DFT results

Calculations on Al2GaLi3O6 (space group C2/m) with RPA@r2SCAN (remark: doubtful: it includes the strain energy of another functional's geometry) yield an energy of mixing from LiAlO2 and LiGaO2 in the R-3m structure of 7.161 meV/atom.
Calculations on AlGa2Li3O6 (space group C2/m) with DFT (LDA) (remark: doubtful: it includes the strain energy of another functional's geometry) yield an energy of mixing from LiAlO2 and LiGaO2 in the R-3m structure of 7.704 meV/atom.